the reaction Ru(Me-amd)2(CO)2* → Ru(Me-amd)(CO)2* + Me-amd* on Ru(10-15) precovered with 11.8 H per nm², 1.69 nm² cell, Me-amd: N,N'-dimethylacetamidinate by RPBE//rev-vdW-DF2 (remark: an adsorbed state may be short-lived; the barrier may be far too high, as the path may not begin at the reactant's lowest pose; the saddle has no imaginary mode on a rigid slab) -> Ea from the adsorbed reactant 0.40 eV
amorphous indium gallium zinc oxide (In:Ga:Zn = 5:1:3 in atomic ratio) with interstitial oxygen, at a site where it rests at charge 0 as a peroxide ion, with O bonded to Zn at 1.97 Å, In at 2.35 Å, and O bonded to In at 2.11 Å, In at 2.16 Å, Fermi level at the conduction band minimum, against ½O2 by HISS (remark: a learned potential made the glass; not checked against measurements, and a related check on crystals missed; one site in one model) -> E^f (q = -2) -1.03 eV
SiMe3Cl adsorbed on hydroxylated α-Al2O3(1-102), with 4.1 terminal OH and 4.1 bridging OH per nm², coverage 0.82 per nm², reacted: split into SiC3H9 (on O) and Cl (on Al), 1 Si-Cl bond opened by rev-vdW-DF2//r²SCAN+rVV10 (remark: not checked against measurements; other products may be lower) -> adsorption energy of the reacted state relative to the gas-phase molecule (negative if exothermic) -1.51 eV
neutral hydrolysis of the Si–O bond in SiF₃-OPO(OH)₂ (a cluster model of phosphosilicate glass) in aqueous solution, 3 further explicit waters, in pure water, associative path by ωB97M-V/C-PCM//B3LYP-D4 (remark: this method missed its lab check) -> largest free energy barrier at 25 °C measured from the reactants or any preceding minimum 19.1 kJ mol⁻¹, per-bond log10 TST rate (rate in s⁻¹) in water alone at T = 25 °C 9.4
EtSH adsorbed on α-cristobalite SiO2(101) with 4.9 NH2 per nm², coverage 0.61 per nm², intact by HSE06-D3//r²SCAN+rVV10 (remark: not checked against measurements; the surface is metastable, as it has a lower form) -> binding energy to the surface (negative if bound) -0.58 eV
reaction of Al(CH₃)₂Cl with PH₃ to form Al(CH₃)(PH₂)Cl and CH₄ in the gas phase by transition-state theory with Eckart tunneling on PW6B95-D3(BJ)//ωB97X-D3(BJ) (remark: the same calculation in ωB97M-V missed its lab check on rates) -> log10 rate constant (cm3 molecule-1 s-1, 100 °C, high-P limit) -26.4, log10 rate constant (cm3 molecule-1 s-1, 200 °C, high-P limit) -23.7, log10 rate constant (cm3 molecule-1 s-1, 300 °C, high-P limit) -21.9, log10 rate constant (cm3 molecule-1 s-1, 400 °C, high-P limit) -20.6
wurtzite aluminum nitride [P6₃mc], Ca(Al)-Ca(Al) pair, charge 0, spin 1, about C1 symmetry, nucleus: Ca with 4 N at 2.18 to 2.25 Å, part of the defect, 2.21 Å from the atom with the most spin by DD-PBE0 on HSE06 geometries (remark: the isotropic part lacks core polarization) -> a_iso for calcium-43 -8.36 MHz, anisotropic ⁴³Ca hyperfine constant b (A∥ = a + 2b) -4.07 MHz
rutile GeO2 [P42/mnm], Co on Ge's site, net spin 1 μB at charge 0 and 0 μB at charge -1 by HSE06 (remark: such values missed their lab check) -> emission bandwidth at 0 K for electron capture by a center of charge 0 0.56 eV
non-polar orthorhombic (Pbcn) HfO2 with Ti on 12.5% of the cation sites, clamped to the polar phase's (111) plane at +2% biaxial strain, in its own lowest orientation, one quasi-random Hf28Ti4O64 cell by r²SCAN+rVV10 -> Q_Bader(Ti), mean 2.38 e, Q_Bader(Hf), mean 2.74 e, Q_Bader(O), mean -1.35 e
V segregant at the Ti-terminated Cu(111)/TiN(111) coincidence interface, one solute atom per 0.66 nm², matched at 4:3 surface cells, rotated by 30°, TiN strained by -2.4% and -2.4% by r2SCAN (remark: not checked against measurements; an idealized interface, with no sites tried inside the TiN; the conductor would break within itself first) -> solute segregation energy to the free TiN fracture surface relative to a substitutional site in bulk Cu (negative if bound) -0.10 eV
Pr-doped polar orthorhombic Hf₀.₅Zr₀.₅O₂ (Pca2₁) with Pr on 6.25% of cation sites and charge-compensating vacancies on 1.56% of O sites, stress-free, one quasi-random Hf15Zr15Pr2O63 cell, single domain, axis 1 the long one and 3 along the polarization as counted from fluorite by r2SCAN (remark: not checked against measurements) -> piezoelectric charge coefficient (d33) -2.1 pm/V, piezoelectric charge coefficient (d31) -3.6 pm/V, piezoelectric charge coefficient (d32) -2.8 pm/V, piezoelectric charge coefficient (d15) -4.4 pm/V, piezoelectric charge coefficient (d24) 7.4 pm/V, d33,f of a substrate-clamped film along the c axis -4.01 pm/V
clean MgO(100) surface, one impact of a neutral 15 eV Ar atom, incident along the normal, aimed at a point 0.1 Å from the highest atom, which is O, on a line that passes 0.09 Å from O at the top and 0.10 Å from Mg 2.1 Å below the top, slab at 0 K, depths below the host's highest atom, negative above it by r²SCAN molecular dynamics (remark: the total energy wasn't well conserved; one trajectory, not a mean) -> total kinetic energy of the slab atoms after 1.3 fs 0.00 eV, total kinetic energy of the slab atoms after 8.9 fs 0.00 eV, total kinetic energy of the slab atoms after 16.7 fs 0.04 eV, total kinetic energy of the slab atoms after 25.2 fs 1.62 eV, total kinetic energy of the slab atoms after 27.3 fs 2.69 eV, total kinetic energy of the slab atoms after 52.2 fs 4.39 eV
SiCl₂(CH₃)₂(ads) → SiCl₂CH₃(ads) + CH₃(ads) on Ni(111) by harmonic transition-state theory on optB88-vdW//rev-vdW-DF2 (remark: the same calculation in rev-vdW-DF2 missed its lab check on barriers; only an estimate, as no saddle converged; further bonds break past the saddle) -> log10 of the forward rate coefficient in s⁻¹ at 200 °C 4.4, log10 of the forward rate coefficient in s⁻¹ at 300 °C 5.6, log10 of the forward rate coefficient in s⁻¹ at 400 °C 6.5, common logarithm of the rate constant of the back reaction in s⁻¹ per site, at 300 °C and unit coverages 1.9, log10 of the fraction of gas-phase collisions with the surface that lead to reaction at 300 °C -5.1
tetragonal Al₃Ru₂ [I4/mmm], disorder due to antisite defects, long-range order parameter 0.75, where 1 is ordered and 0 random, begun with parallel moments by PBEsol (remark: relaxed without spin) -> mean absolute local magnetic moment 0.01 μB, largest absolute magnetic moment on any atom 1.07 μB
H-terminated Ge(110) (one H per top Ge atom) with 2.9 HCl per nm² adsorbed, 1.36 nm² cell by r²SCAN+rVV10 (remark: a rebuilt layer, which a real surface needn't reach; this method missed its lab check on level shifts) -> change in the vacuum level from the unmodified surface, with potentials aligned deep in the slab 0.74 eV
amorphous mixed oxide of indium, gallium and zinc in the atomic proportions 2:3:1, O atom (bonded to 3 In; 1.81 Å from the defect) at interstitial H (charge -1; as a hydroxyl; nearest metals In at 2.6 Å, In at 2.7 Å, In at 2.7 Å, In at 2.8 Å and In at 2.9 Å) by HSE06 on r²SCAN geometries (remark: such values missed their lab check; a learned potential made the glass; it may ionize in a larger cell; metals trap two of the electrons, and in HSE06 such forms are almost never as stable as charge +1; includes a lasting rearrangement of the glass) -> nuclear quadrupole coupling constant C_Q of ¹⁷O 4.00 MHz